Simulation summary

According to DFT-PBEsol, yttrium and tantalum co-doped tetragonal-phase Hf0.5Zr0.5O2 (P42/nmc), at 6.25% and 6.25% of cation sites, respectively (unstressed, disorder represented by a single Hf14Zr14Y2Ta2O64 quasirandom cell) (remark: the same calculation in r2SCAN+rVV10 missed its lab check; linear only in small fields) has a mean static permittivity (at fixed strain) of 60.0, a lowest principal static permittivity (at fixed strain) of 21.6, a middle principal static permittivity (at fixed strain) of 68.9 and a highest principal static permittivity (at fixed strain) of 89.4.